* YFeCo3B [P6/mmm]: PBEsol largest spin polarisation along any direction of a current that phonons alone scatter 0.00 %, size of the mean spin polarisation of a current that phonons alone scatter 0.00 %, phonon-limited resistivity at 300 K along the best direction 126.98 μΩ cm
* AuCrTe$_4$ [P2/m, No. 10]: PBEsol largest spin polarisation along any direction of a current that phonons alone scatter 0.00 %, size of the mean spin polarisation of a current that phonons alone scatter 0.00 %, phonon-limited resistivity at 300 K along the best direction 78.23 μΩ cm
* BFeSi [C2/m, No. 12]: PBEsol largest spin polarisation along any direction of a current that phonons alone scatter 0.00 %, size of the mean spin polarisation of a current that phonons alone scatter 0.00 %, phonon-limited resistivity at 300 K along the best direction 37.88 μΩ cm
* B$_4$Fe$_3$ [Immm, No. 71]: PBEsol largest spin polarisation along any direction of a current that phonons alone scatter 0.00 %, size of the mean spin polarisation of a current that phonons alone scatter 0.00 %, phonon-limited resistivity at 300 K along the best direction 22.64 μΩ cm
* Ga$_2$Mn [P4/mmm, No. 123]: PBEsol largest spin polarisation along any direction of a current that phonons alone scatter 0.00 %, size of the mean spin polarisation of a current that phonons alone scatter 0.00 %, phonon-limited resistivity at 300 K along the best direction 25.33 μΩ cm